DFT results

According to r2SCAN+rVV10, monoclinic K3RuBr6 (potassium ruthenium bromide) (P21/c) has an atomic volume of 31 Å3/atom.
At the r²SCAN level, monoclinic La3Co3Sb (lanthanum cobalt antimonide) (P21/m) shows an atomic volume of 25 Å3/atom.
At the r²SCAN level, VCuAl2 (P4/mmm) shows an atomic volume of 14 Å3/atom.
According to r²SCAN, LaRhPd4 (Cmmm) has an atomic volume of 18 Å3/atom.
At the r²SCAN level, Ta2OsB2 (P4/mnc) shows an atomic volume of 12 Å3/atom.
At the r²SCAN level, tetragonal Mg-Ta-Ni compound MgTaNi14 (P4/mmm) shows an atomic volume of 11 Å3/atom.
According to r²SCAN, tetragonal Sc-Zr-Sn compound ScZrSn (P4/nmm) has an atomic volume of 24 Å3/atom.
At the r2SCAN+rVV10 level, triclinic C16H15N3O3S (P-1) shows an atomic volume of 9 Å3/atom.
At the r²SCAN level, orthorhombic Hf-In compound Hf5In (Cmmm) shows an atomic volume of 22 Å3/atom.
According to r²SCAN, monoclinic Zr-Nb-Ir compound ZrNb3Ir6 (P21/m) has an atomic volume of 16 Å3/atom.
According to r²SCAN, tetragonal Pd5AlTe (palladium aluminum telluride) (P4/mmm) has an atomic volume of 17 Å3/atom.
According to r²SCAN, orthorhombic Zr-Pt-Al compound Zr2Pt4Al3 (Cmce) has an atomic volume of 17 Å3/atom.
At the r²SCAN level, Gd3AsS5Cl2 (Cc) shows an atomic volume of 23 Å3/atom.
According to r²SCAN, Ti5NbNi4 (P4/mmm) has an atomic volume of 14 Å3/atom.
According to r2SCAN+rVV10, orthorhombic Fr3MoS4 (francium molybdenum sulfide) (Pmmn) has an atomic volume of 36 Å3/atom.
At the r²SCAN level, tetragonal LaMnGe3 (lanthanum manganese germanide) (I4mm) shows an atomic volume of 20 Å3/atom.
At the r2SCAN+U level, monoclinic Rb2GaNp3O12 (rubidium gallium neptunium oxide) (C2/m) shows an atomic volume of 17 Å3/atom.
At the r²SCAN level, orthorhombic Ba-Pt-Zn compound Ba4Pt3Zn (Pmm2) shows an atomic volume of 31 Å3/atom.
At the r²SCAN level, Zr4TaIn3 (I4/mmm) shows an atomic volume of 22 Å3/atom.
At the r²SCAN level, monoclinic TlBiW2O8 (thallium bismuth tungsten oxide) (C2/c) shows an atomic volume of 14 Å3/atom.
According to r²SCAN, Zr2CrPd9 (P4/mmm) has an atomic volume of 16 Å3/atom.
At the r²SCAN level, monoclinic Zr4Ni2S (zirconium nickel sulfide) (C2/m) shows an atomic volume of 18 Å3/atom.
At the r²SCAN level, tetragonal Ti10CuSb5 (titanium copper antimonide) (I422) shows an atomic volume of 18 Å3/atom.
At the r²SCAN level, tetragonal Y-Cr-Pt compound YCrPt6 (P4/mmm) shows an atomic volume of 16 Å3/atom.